First-principles data

PBEsol ΔSCF on r²SCAN+rVV10 geometries run on gaseous tetraisopropoxozirconium (Zr(OiPr)4), C atom (bonded to 3 H and C; one of 8 alike), in the isolated-molecule limit (remark: its lab check passed, but lacked some of these elements) finished: C 1s binding energy (referenced to the vacuum level, calibrated to one measured line) = 290.18 eV, XPS chemical shift of C 1s vs. C bonded to 4 H in CH₄(g) = -0.66 eV
ωB97M-V//ωB97X-D3(BJ) run on gaseous S(OH), name: hydroxosulfur finished: contribution of sulfur 3p atomic orbitals to the molecular orbital holding the excess electron in the relaxed anion = 84 %, contribution of oxygen 2p atomic orbitals to the molecular orbital holding the excess electron in the relaxed anion = 14 %, r.m.s. radius of the attached electron's orbital in the geometry-optimised anion = 1.5 Å
optB88-vdW//rev-vdW-DF2 run on CHNH₂* → CHNH* + H* on Rh(111) (remark: the same calculation in rev-vdW-DF2 missed its lab check) finished: E_TS − E_IS, with the adsorbed reactant as initial state = 1.04 eV
harmonic transition-state theory on rev-vdW-DF2 run on reaction Mo(C6H6)2* + O* → Mo(C6H6)* + cyclo[CH(O)CHCHCHCHCH]* on Mo(110) (remark: this method missed its lab check on barriers; the path may rise further; only an estimate, as no saddle converged) finished: lg(k_f/s⁻¹) at 200 °C, site-normalised, unit coverages = -1.0, lg(k_f/s⁻¹) at 300 °C, site-normalised, unit coverages = 1.2, lg(k_f/s⁻¹) at 400 °C, site-normalised, unit coverages = 2.8, log10 of the site-normalized backward rate constant in s⁻¹ at unit coverages, 300 °C = -11.0
transition-state theory on rev-vdW-DF2//r²SCAN+rVV10 run on a-SiO₂ with 4.1 OH/nm², reaction O-H* + Si(nPr)(OMe)3 → O-Si(nPr)(OMe)2* + MeOH (first ligand exchange), 1.45 nm² slab cell (remark: r2SCAN+rVV10 missed its lab check on barriers; one patch of a glass that a learned potential made) finished: log10[k(100 °C)/s⁻¹], starting from the adsorbed state = -5.9, log10[k(200 °C)/s⁻¹], starting from the adsorbed state = -2.0, log10[k(300 °C)/s⁻¹], starting from the adsorbed state = 0.5, log10[k(400 °C)/s⁻¹], starting from the adsorbed state = 2.3
r²SCAN molecular dynamics run on aluminum nitride [P6₃mc], lattice Al atom given an initial recoil energy, wurtzite lattice, 4 N nearest neighbours, simulation cell of 192 atoms at 0 K, initial velocity at roughly 3° to [112̄0] and 33° to the direction towards a bonded neighbour, along a line passing 0.2 Å from the Al atom 3.1 Å in front, a single 61.6 eV recoil event finished: PKA displacement at t = 3.22 fs = 0.66 Å, PKA displacement at t = 4.87 fs = 0.98 Å, PKA displacement at t = 7.24 fs = 1.38 Å, PKA displacement at t = 10.62 fs = 1.85 Å, PKA displacement at t = 16.82 fs = 2.37 Å, PKA displacement at t = 24.48 fs = 2.68 Å
RPBE ΔSCF on r²SCAN+rVV10 geometries run on bare NiAl(110), Ge atom (in Cl3Ge; bonded to 3 Cl, and to Ni of the surface) of reacted GeCl4 (split into Cl3Ge (on Al and Ni) and Cl (on Al and Ni)), coverage 1.08 per nm² (remark: not checked against measurements; a 3p hole stands in for the 3d one; other products may be lower) finished: work-function-corrected Ge 3d5/2 binding energy shift vs. Ge with 4 bonded Cl neighbours in GeCl₄ vapour (Φ of the adsorbate-free surface added) = -4.07 eV
HSE run on diamond cubic Si [Fd-3m], S on Si's site next to interstitial H, net spin 0 μB at charge +1 and 1 μB at charge 0 (remark: depends on the cell's size) finished: configuration coordinate displacement ΔQ for the +1/0 transition = 0.54 amu^½ Å, peak atomic displacement for the +1/0 charge-state pair = 0.03 Å